Calculated properties

## wurtzite Al0.83Sc0.17N with In on 4.17% of the cation sites, stress-free, one quasi-random Al38Sc8In2N48 cell
r2SCAN+rVV10 results
remark: not checked against measurements
a-axis lattice constant: 3.193 Å
unit-cell parameter c: 5.044 Å

## a-Al2O3 on a-InGaZn4O7, O atom (bonded to 2 Al at 1.84 to 1.94 Å and 2 Zn at 2.04 to 2.09 Å; 3.1 Å from the defect's centre; 0.1 Å into the amorphous Al2O3 from the interface) at C on O's site with added H (charge 0; spin moment 1 μB; 1.4 Å into the amorphous InGaZn4O7 from the interface) in a stack
PBEsol ΔSCF on HSE06 geometries results
remark: atoms' shifts narrowly missed their lab check; one small model of the interface; includes a wider rearrangement of the stack; a lower structure may be missing; includes this model's interface dipole
O 1s initial-state shift with respect to the average binding energy in the interior of the amorphous InGaZn4O7 without the defect: -0.47 eV
screening contribution to the O 1s binding-energy shift with respect to the average inside the a-InGaZn4O7 without the defect: 0.65 eV